In₂Ga₆AsSb₇ (P1, No. 1) by HSE → calculated energy gap between occupied and unoccupied states 0.026 eV
MgCd₂SSe₂ (Immm, No. 71) by HSEsol → calculated energy band gap 0.97 eV
reidite (ZrSiO₄), substitutional arsenic impurity at the silicon site (As(Si)), substitution level 1/4 by r²SCAN → energy of substitution 6.73 eV
Co₃PdNi (R3m, No. 160) by GGA-PBEsol → formation energy 0.08 eV atom⁻¹
FePd2Ni5 (I4/mmm), (100) surface, 7.3 Å film by GGA-PBEsol → γ_surf 2.31 J/m²
NaSrRhF₆ (P312, No. 149), neutral copper interstitial (Cuᵢ), 27 atoms per supercell, pure elements as reference by r²SCAN+D3(BJ) → energy of formation 2.10 eV
MoNi₂Zn, thin (110)-oriented layer, around 7 Å in thickness by BEEF-vdW → E_vac − EF 4.63 eV
Sr₂CaMg₃ (P4/mmm, No. 123), (110) surface plane, 5.7 Å thick film by r²SCAN+rVV10 → γ_surf 0.58 J/m²